K3P(0001) slab (P63/mmc), slab thickness = 10.1 Å by HSE06@PBE => calculated smallest direct gap 0.888 eV
ordered Hg0.25Zn0.75S(010) slab (Cm), slab thickness = 9.6 Å by LAK => calculated smallest direct gap 2.498 eV
HgZn4Se3Te2 (R3m), (11-20) surface, 8.3 Å film by HSE06 => calculated smallest direct gap 2.225 eV
β-GaInO3(100) slab, slab thickness = 12.7 Å by HSE06@PBE (remark: doubtful: differences from other cells or methods may come from unequal k-meshes, smearings or other settings) => calculated smallest direct gap 3.409 eV; vs experiment: bulk GaInO3 (β-Ga2O3 type, C2/m): band gap 3.3 eV (approximate)
In5P4As (R3m) by PBEsol (remark: doubtful: the gap is so narrow that the bands may be crossed or inverted) => calculated smallest direct gap 0.021 eV
Al2GaInN4(100) slab (I-4), slab thickness = 4.6 Å by HSEsol => calculated smallest direct gap 1.672 eV
TiGeO4(100) slab (Pmn21), slab thickness = 7.3 Å by HSEsol => calculated smallest direct gap 3.329 eV
ZrHfS2Se2 (Cm), 2D sheet, 1-layer by LDA => calculated smallest direct gap 0.564 eV